Simulation summary

[r2SCAN+rVV10] ordered Mg0.75Hg0.25Se in P-43m: V/N = 27 Å3/atom
[r2SCAN+U] CuRuO2 in P21/m: ΔEf = -0.9 eV atom⁻¹
[DFT-HSE06] Ta2SrN4 in P21/c: calculated Eg^dir = 3.97 eV, crystallographic density Dx = 6.92 g/cm³, energy above the lowest-energy combination of other phases = -14 meV atom⁻¹
[DFT-r2SCAN] Ni5Sr2Ge3 in R-3m: crystallographic density Dx = 6.49 g/cm³, energy above the lowest-energy combination of other phases = 6 meV atom⁻¹, cohesive energy = 4.28 eV atom⁻¹, density of states at the Fermi energy = 0.51 per eV per atom
[DFT-HSE06] CuGaGe2P4 in P-42m: calculated band gap = 0.7 eV
[r2SCAN+rVV10] Sn3Ge4Si in Pmn21 (remark: without scattering by electrons): lattice thermal conductivity along the a axis at 300 K from the Boltzmann transport equation with r2SCAN = 22.83 W/(m·K), κph(300 K) parallel to b from the Peierls–Boltzmann equation at the r²SCAN level = 20.91 W/(m·K), κph ∥ c (300 K, BTE, r2SCAN) = 19.83 W/(m·K), κL (avg., isotopically pure, 300 K, r2SCAN-BTE) = 22.63 W/(m·K), lattice thermal conductivity along the most conductive direction at 300 K (BTE, r2SCAN) = 22.83 W/(m·K)
[DFT-r2SCAN] GaNi4O8(110) surface in I-4m2: specific surface energy = 0.6 J m-2
[Boltzmann equation in r2SCAN+rVV10] Ge3SiO8 in Cmmm, temperature: 300: mean κ_lat at T = 300 K obtained by solving the phonon Boltzmann equation with r2SCAN force constants = 41.00 W/(m·K), κ_lat along the lowest-conductivity axis (T = 300 K, r2SCAN+rVV10) = 34.9 W/(m·K), κL anisotropy (max/min) at 300 K from the r²SCAN phonon BTE = 1.43, mean relative phonon linewidth at 300 K (BTE, r2SCAN) = 0.70 %, relative coherence contribution to the lattice thermal conductivity at 300 K (BTE, r2SCAN) = 1.00 %
[r2SCAN+rVV10] CdCa2Sb2 in Cmc21: ΔEf = -1.0 eV atom⁻¹
[r2SCAN+rVV10] Bi2OF4 in R-3m: magnetic moment = 0.0 Bohr magnetons per atom
[r2SCAN+U] Mn2HgSrBa3O9 in P321: K0 = 105 GPa
[Boltzmann equation in r2SCAN] SnHgRa2 in Amm2: relative coherence contribution to the lattice thermal conductivity at 300 K (BTE, r2SCAN) = 5.65 %, mean relative phonon linewidth at 300 K (BTE, r2SCAN) = 3.67 %
[r2SCAN+rVV10] CdIn3SnP5 in C2221: crystallographic density Dx = 4.78 g/cm³, energy above the lowest-energy combination of other phases = 2 meV atom⁻¹, cohesive energy = 3.32 eV atom⁻¹
[r2SCAN, quasi-harmonic to first order] Si2C5 in Pna21: mean linear thermal expansion coefficient at 300 K from r2SCAN = 10.0 ppm/K, r2SCAN average linear TEC in the range 300–1000 K = 10.9 ppm/K, average Grüneisen parameter at 300 K (r2SCAN) = 0.65, thermal pressure coefficient αK_T at 300 K calculated with r²SCAN = 1.36 MPa/K, r2SCAN a-axis CTE at 300 K = 17.9 ppm/K, αb (300 K, r2SCAN) = 5.2 ppm/K
[AMSET without the carriers' screening of phonons (r2SCAN's bands fitted to HSE06's, with spin-orbit coupling)] Sn5AlK in P1, temperature: 900, bands: hse06, carriers: holes, doping: 19: inverse hole lifetime due to polar phonons in the impurity-free crystal at 900 K = 36.4 per ps, p-type Seebeck coefficient S (10¹⁹ cm⁻³, 900 K, AMSET) = 464 μV K⁻¹
[DFT-r2SCAN] Al2Ni in Fm-3m: ΔEf = -0.5 eV atom⁻¹
[r2SCAN with the gap of HSE06, with independent particles] olivine-type Mg2GeS4: extinction coefficient κ of the film at a wavelength of 193 nm = 1.03, film refractive index at 193 nm = 2.99
[r2SCAN+rVV10] Sr2LaY2Se4I2 in P-3m1: crystallographic density Dx = 5.29 g/cm³, energy above the lowest-energy combination of other phases = 41 meV atom⁻¹, cohesive energy = 4.86 eV atom⁻¹, density of states at the Fermi energy = 0.40 per eV per atom
[r2SCAN+rVV10] Ga2InAs3 in I-4m2, temperature: 300: κph ∥ c (300 K, BTE, r2SCAN) = 14.99 W/(m·K)
[DFT-r2SCAN] AuAg4Ca in F-43m: crystallographic density Dx = 9.39 g/cm³, energy above the lowest-energy combination of other phases = 76 meV atom⁻¹, cohesive energy = 3.04 eV atom⁻¹, density of states at the Fermi energy = 0.33 per eV per atom
[r2SCAN+rVV10] Al2Ga4Sb5As in P3m1: K0 = 59 GPa
[r2SCAN+rVV10] Hg3Rh in Cmmm: ΔEf = 0.0 eV atom⁻¹
[DFT-r2SCAN] Hf2YCaN4(0001) surface in R-3m: workfunction = 3.3 eV
[the Bethe-Salpeter equation (on r2SCAN's bands)] Ba3PdO4 in Pmmm: lowest singlet exciton binding energy from the Bethe–Salpeter equation = 0.551 eV, singlet–triplet exchange splitting of the lowest exciton = 334.8 meV, energy difference ΔE between the first non-dark singlet state and the lowest singlet state = 551 meV